DFT results

With r²SCAN+rVV10, we obtain for a freestanding (-101)-oriented monoclinic ZrO2 (P21/c) thin film with a thickness of 8 cation layers (NH3 coverage of 1 per 35 Å² on each side) (remark: not checked against measurements) a distance between cation planes 1 and 2, counting inward from the surface (average of top and bottom faces) of 1.852 Å, a distance between cation planes 2 and 3, counting inward from the surface (average of top and bottom faces) of 1.968 Å, a distance between cation planes 3 and 4, counting inward from the surface (average of top and bottom faces) of 2.000 Å and a distance between cation planes 4 and 5, counting inward from the surface (average of top and bottom faces) of 1.963 Å.

Calculations on a free-standing (110) slab of tetragonal (P42/nmc) HfO2 with 4 cation layers (indices based on a 3.6 × 3.6 × 5.2 Å unit cell, F substituted for 2 O per 26 Å² on each face, 2 F per O removed) with r²SCAN+rVV10 (remark: not checked against measurements; the film left that phase as it relaxed, and what it became depends on the search) yield a distance between cation planes 1 and 2, counting inward from the surface (average of top and bottom faces) of 2.821 Å and a distance between cation planes 2 and 3, counting inward from the surface (average of top and bottom faces) of 2.317 Å.

With r²SCAN+rVV10, we obtain for a free-standing (111) film of 6 cation layers cut from polar orthorhombic (Pca21) Hf0.5Zr0.5O2 (polar axis c, Hf and Zr in alternate planes, with 1 × (OH⁻ added on the positive face and H⁺ added on the negative face) per 45 Å² cell) (remark: not checked against measurements) a vertical distance from cation layer 1 to cation layer 2, counted from the surface with positive bound charge of 2.962 Å, a vertical distance from cation layer 2 to cation layer 3, counted from the surface with positive bound charge of 2.943 Å, a vertical distance from cation layer 3 to cation layer 4, counted from the surface with positive bound charge of 2.947 Å, a vertical distance from cation layer 4 to cation layer 5, counted from the surface with positive bound charge of 2.953 Å and a vertical distance from cation layer 5 to cation layer 6, counted from the surface with positive bound charge of 2.938 Å.